HISS run on zinc-blende ZnSe (space group F-43m), Pb on Zn's site, net spin 1 μB at charge +1 and 0 μB at charge 0 (remark: such barriers missed their lab check, and real ones can be far lower) finished: electron capture barrier Eb (classical, CCD, initial charge state q = +1) = 1.10 eV, Marcus activation energy for electron capture by the defect in charge state +1 = 1.38 eV, classical hole capture barrier at charge 0 from the configuration coordinate diagram = 0.61 eV, activation barrier for capture of a hole at charge 0, Marcus model = 0.41 eV
rev-vdW-DF2 run on β-Si3N4(0001) with 6.0 NH2 and 6.0 NH per nm², band of the symmetric N-C stretch of CH3 bonded to N (2 modes per cell) at the reacting site before the step N-Hf(NH2)(NMe2)2* + NH3 → N-Hf(NH2)2(NMe2)* + HNMe2 (earlier: Hf(NMe2)4 binds at N-H and loses NMe2 as HNMe2, then NH3 replaces the grafted group's NMe2 with NH2, releasing HNMe2), 1.5 nm² cell (remark: not checked against measurements) finished: infrared band strength per cell for out-of-plane polarisation = 0.7 km/mol
r²SCAN on HSE06 geometries run on monoclinic HfO2 (space group P21/c), La on Hf's site next to interstitial Cu, charge -1, spin 1/2, about C1 symmetry, nucleus: La with 7 O at 2.24 to 2.46 Å, part of the defect, 3.05 Å from the atom with the most spin (remark: hardly checked against measurements for such a metal; this charge is never the stable one; the isotropic part lacks core polarization) finished: A_iso(¹³⁹La) = -5.98 MHz, anisotropic HF constant b of ¹³⁹La (defined by A∥ = a + 2b) = 0.30 MHz
HSE06 run on near-interfacial V_N (F added) in Si3N4/Si(001), distance from interface 1 into the amorphous Si3N4: 2.1 Å (remark: one site in one model; includes a wider rearrangement of the stack; the defect moves or rebonds away from this site; not checked against measurements) finished: binding energy of F relative to a free F atom (positive if bound), charge state 0 before and after binding = 7.63 eV, energy required to remove F as a free atom with EF at the bottom of the Si conduction band = 7.63 eV
PBEsol on r²SCAN geometries run on titanium monosilicide (space group Pnma), potassium at the silicon position (K_Si) (remark: not checked against measurements) finished: solution energy of K relative to bulk K and bulk Si = 6.81 eV
TASK on r²SCAN geometries run on MgZnO2 (Pmc21) with In on 3.12% of the Mg sites (6.6×10²⁰ cm⁻³), ordered alloy, periodic array of neutral dopants, at the undoped r2SCAN lattice, no spin-orbit coupling (remark: the same calculation in HSE06 missed its lab check) finished: calculated Eg(charged) − Eg(neutral) for the undoped host with as many extra electrons in jellium = -0.048 eV, upward shift of the absorption onset energy (pristine host, same electron density, uniform neutralising background) = 0.652 eV, electron effective mass from the plasma frequency (undoped host in jellium, same n) = 0.456 m0, unscreened plasma frequency of the undoped host with the same number of electrons in a jellium background = 1.41 eV
RPBE//rev-vdW-DF2 run on elementary step SiBrI2* + * → SiBrI* + I* on Mo5Si3(110) with Si termination (remark: the saddle is mainly another motion than the bond's breaking; further bonds break past the saddle) finished: reaction barrier measured from the adsorbed reactant = 0.13 eV
r2SCAN run on additional magnesium atom in an amorphous SiOCN matrix containing 11% hydrogen, charge state +2, averaged over the lowest-energy site in each cell (remark: this method missed its lab check; the glass is a bond-switching model) finished: distance from Mg to its nearest neighbor = 2.07 Å
optB88-vdW//rev-vdW-DF2 run on surface-mediated loss of the CH3CH(CH2)O ligand, Ti(CH3CH(CH2)O)* → Ti* + CH3CH(CH2)O*, on Si/Ti-terminated Ti5Si3(0001) (remark: this method puts whole depositions too far uphill; the program warned about an electronic state) finished: ΔE of reaction with adsorbates at infinite separation = 0.43 eV
r²SCAN+rVV10 run on Hf(NEtMe)4 adsorbed on bare GaAs(110), coverage 0.55 per nm², intact finished: shortest bond from adsorbate Hf to surface As = 2.94 Å, shortest bond from adsorbate N to surface Ga = 2.05 Å, largest change in Hf-N bond length on adsorption = 0.236 Å, largest change in C-N bond length on adsorption = 0.034 Å, largest change in C-H bond length on adsorption = 0.011 Å
r2SCAN run on (100)-oriented zinc telluride surface (space group F-43m), 6.12 × 6.12 Å² cell, 18.3 Å slab cleaved along a stepped path (remark: the clean faces are a reconstruction, which may need heat to form; may depend on the slab's thickness; may be a surface state) finished: ionization potential (IP) of the highest occupied state = 5.32 eV
one-shot HSE06 on r²SCAN+rVV10 orbitals and geometries run on substrate-free TiO2 film (tetragonal rutile, P42/mnm) with (110) orientation and 6 layers of cations, 2×1 cell, bare, 1 Al on Ti sites and 1 F on O sites per 38 Å² cell, dopants in the outermost cation layer (remark: not checked against measurements; one-shot gaps come out too wide in this compound; the k-mesh can miss a band edge) finished: EEA at the dopant-side face = 4.29 eV, electron affinity Eea of the film face away from the dopants = 4.37 eV, calculated bandgap (counting any surface states) = 3.90 eV
r²SCAN+rVV10 run on Zr(NEtMe)4 adsorbed on bare GaN(10-10), adsorbed without dissociation, 0.55/nm² (remark: partly dissociated, with a bond stretched by over 18%) finished: shortest bond from adsorbate Zr to surface N = 2.18 Å, shortest bond from adsorbate N to surface Ga = 1.97 Å, largest change in Zr-N bond length on adsorption = 0.373 Å, largest change in C-N bond length on adsorption = 0.048 Å
HSE06 run on interface-adjacent H interstitial at the coherent In0.5Ga0.5P/GaAs(001) heterointerface, 5.3 Å into the In0.5Ga0.5P from interface 1, bonded to 1 P at charge +1, bonded to 1 Ga at charge -1, Fermi level at the VBM of GaAs, against H2 molecules (remark: one site in one model; its depth differs with its charge; not checked against measurements) finished: formation energy of the +1 charge state = 0.64 eV, formation energy of the -1 charge state = 2.35 eV
PBE0-D3(BJ)//ωB97X-D3(BJ) run on cleavage of the Fe(CO)3–PF3 bond in gas-phase Fe(CO)3(PF3) (remark: not checked against measurements; a ground state's spin is unsure) finished: BDE at 0 K = 1.37 eV
r²SCAN on r²SCAN+rVV10 geometries run on pristine (0001) facet of hexagonal-phase La2O3, intact adsorbed SiMe2(NMe2)2, at a coverage of 0.83/nm² finished: change in vacuum level on adsorption (after minus before) = 0.16 eV
TASK run on vacant O site near the amorphous HfO2/monolayer WS2 interface, z = 3.0 Å into a-HfO2 (z = 0 at interface 2), bonding neighbors: 4 Hf (remark: one site in one model; one charge is only metastable; the same calculation in HSE06 missed its lab check) finished: (+1/0) charge transition level above the VBM of monolayer WS2 = 2.49 eV
RPBE//r²SCAN+rVV10 run on (2×1)-reconstructed Si(100) surface with each dimer atom capped by a single H, etch step (*Si)2(*SiH)Si• + COF2(g) → (*Si)2(*SiH)SiF + COF(g) (the dangling bond taking F from COF2), 1.18 nm² slab model (remark: not checked against measurements) finished: E_ads of the reactant (negative if bound) = 0.16 eV, energy of the separated products relative to the separated reactants = -0.48 eV, final-state energy relative to the separated reactants (products still adsorbed) = -0.30 eV, desorption energy of the gas-phase product = -0.18 eV
r2SCAN run on amorphous In-Ga-Zn oxide (In:Ga:Zn = 1:1:4), Zn atom (neighbours O at 1.88, 1.92 and 2.03 Å; nearest metal Zn at 2.64 Å; 1.77 Å from the defect) at an O vacancy with one H 2.3 Å away (charge 0; as H on metal; the missing O was bonded to 1 In and 3 Zn; the metals nearest to the vacant site are Zn at 1.7 Å, Zn at 1.8 Å, Zn at 1.8 Å, In at 2.3 Å and Ga at 3.6 Å) (remark: not checked against measurements; a learned potential made the glass; it may ionize in a larger cell; the isotropic part lacks core polarization; this form is never the stable one in HSE06) finished: isotropic HFCC of ⁶⁷Zn = 123 MHz, smallest-magnitude principal value of the ⁶⁷Zn hyperfine tensor = 112 MHz, intermediate-magnitude principal component of the zinc-67 hyperfine interaction = 116 MHz, principal ⁶⁷Zn hyperfine coupling constant of largest magnitude = 142 MHz
ωB97X-D3(BJ) run on transition state of the gas-phase ligand exchange Ni(CH2CHCH2)Cp + SiH(CH3)3 → NiHCp + Si(CH2CHCH2)(CH3)3, on the singlet potential energy surface finished: r_Si–C (forming bond) = 2.08 Å, Mayer bond order of the forming Si-C bond = 0.61
LAK with a full core hole on r²SCAN geometries run on amorphous In-Zn-O with In:Zn = 1:5, hydroxyl's O at interstitial H (charge +1) (remark: such values missed their lab check; a learned potential made the glass; some sites include a lasting rearrangement of the glass) finished: mean shift of the O K-edge absorption onset relative to the same atom in the defect-free structure (27 sites) = 1.67 eV, shift of the O K-edge absorption threshold with respect to the same atom in the absence of the defect, minimum across 27 sites = 0.63 eV, O K-edge XANES onset shift vs. the same atom without the defect (max of 27 sites) = 2.28 eV, variability (1 SD) of the O K-edge absorption threshold shift across 27 sites = 0.41 eV, average defect-induced shift in the oxygen K-edge absorption onset over the 6 sites with 1 In and 2 Zn bonded neighbours, each referenced to the same atom without the defect = 1.91 eV, average defect-induced shift in the absorption onset of the O K edge, same atom with and without the defect, for the 19 absorbing sites bonded to 3 Zn = 1.60 eV
r²SCAN+rVV10 run on a shorted capacitor of wurtzite Al0.86B0.14N (0001) between Mo-ended MoN(0001) electrodes, 8 cation planes thick, ordered alloy with zigzag chains of the rarer cation, NiAs-type MoN strained to fit the film, single domain, planes counted from the interface that the polarization points away from (remark: not checked against measurements; the electrode is strained by up to 6.4%; an interface reacted) finished: mean QTAIM charge of the cations in cation plane 7 = 2.36 e, mean QTAIM charge of the cations in cation plane 8 = 1.95 e
HSE06 run on orthorhombic perovskite PZO (space group Pbam), silicon at the lead position (Si_Pb), at the 4g position with 4 O nearest neighbors at 2.50 Å on average (remark: a charge may not be stable; a lower state may be missing; the carriers may be the host's own; the host's gap is unsure) finished: trap level Et − Ev (2-/0) = 3.79 eV, trap depth Ec − Et (2-/0) = 0.13 eV
r2SCAN run on single Co impurity in phosphosilicate glass at 1 P : 8 Si, charge q = +2, EF − E_VBM = Eg/2, mean of the per-cell minimum-energy sites (remark: not checked against measurements; the glass is a bond-switching model) finished: incorporation energy with respect to bulk Co = 3.01 eV, solution energy referenced to the isolated Co atom = -1.62 eV